| Compound | Space group | Case | Method | Remark | Result |
|---|---|---|---|---|---|
| amorphous InGaZnO4 of low density (4.75 g/cm³) | - | O atom (bonded to 4 In at 2.08 to 2.56 Å), defect-free, quenched sample 1 | HSE06 on r2SCAN geometries | such values missed their lab check; a learned potential made the glass | ¹⁷O NMR quadrupolar coupling parameter C_Q 2.35 MHz |
| diamond cubic silicon | - | point defect Ca_i, charge +1, spin 1/2, about C3v symmetry, nucleus: Si with 4 Si at 2.35 to 2.36 Å, 4.56 Å from the atom with the most spin, mean of 3 alike | r2SCAN on HSE06 geometries | probably depends on the cell's size | spin density integrated over the atom's Voronoi cell 0.006 electrons |
| gas-phase ion-pair formation e⁻ + InMe3(OH2) → InMe3⁻ + H2O⁺ + e⁻ | - | - | PBE0-D3(BJ)//ωB97X-D3(BJ) | not checked against measurements | 0 K thermochemical limit for the reaction 12.52 eV |
| cubic Mo (molybdenum) | Im-3m | vacancy-mediated Ge diffusion on the Mo sublattice, path: the lowest for long-range travel | RPBE | the same calculation in PBEsol missed its lab check | lowest principal component of the activation elastic dipole tensor, transition state minus the orientation average of the ground state (positive if the crystal expands) -3.8 eV; middle eigenvalue of ΔP = P_saddle − ⟨P_ground state⟩, with ⟨ ⟩ the average over orientations (positive for lattice expansion) 1.2 eV; largest principal value of the saddle-point elastic dipole tensor relative to the orientationally averaged ground-state dipole tensor (positive for lattice expansion) 2.9 eV |
| pristine Ru(0001) | - | (cyclopentadienyl)tris(dimethylamido)hafnium adsorbed on a full inhibitor layer of thiophene (bound by thiophene → C4H4S*; 2.5 per nm²), less one molecule per cell,, 1.57 nm² slab cell, gas phase at 10 Pa | transition-state theory on r2SCAN+rVV10 | not checked against measurements; with estimated vibrations | log10 θ_mol,eq (fractional, non-reactive) at 250 °C -6.6 |
| silanol-terminated α-quartz SiO2(0001) slab (geminal SiOH: 9.7 nm⁻²) | - | O atom (bonded to O and Si of the surface) of adsorbed atomic O, coverage = 0.70/nm2 | r2SCAN on r2SCAN+rVV10 geometries | at best metastable, as a reacted form is lower; a bond of the surface opens; less sure, as electrons probably drifted into a level that the hole pulls down | net Bader charge of the core-ionized oxygen atom, core-hole charge included -0.46 e; core-hole-induced increase in the adsorbate's Bader electron count (overestimates CT) 0.64 |
| amorphous HfO2 with 6.7 OH per nm² | - | reaction [C2H3O2]* + Hf(OtBu)4 → OtBu* + [C2H3O2]Hf(OtBu)3* (Hf(OtBu)4 = tetrakis(tert-butoxo)hafnium) at a full inhibitor layer of acetic acid (bound by AcOH + OH* → C2H3O2* + H2O; 6.7 per nm²), less one molecule per cell,, 1.19 nm² cell, gas at 10 Pa | transition-state theory on HSE06-D3(BJ)//r2SCAN+rVV10 | not checked against measurements; crowded by its periodic images; from a constrained structure, not a true saddle; one patch of a glass that a learned potential made; other bonds change too; with estimated vibrations | log10 k_fwd (k_fwd in s⁻¹, adsorbed reactant) at 250 °C -6.7 |
| SiH2(NEt2)2 adsorbed on bare Cu(111) | - | adsorbed as the whole molecule, 0.67 per square nanometre | r2SCAN+rVV10 | this method missed its lab check | adsorption energy (negative if bound) -1.80 eV |